Task: estimate the DFT (r2SCAN) result for rhombohedral MgScAlO₄ in No. 160.
Answer: ΔH_f -3.4 eV atom⁻¹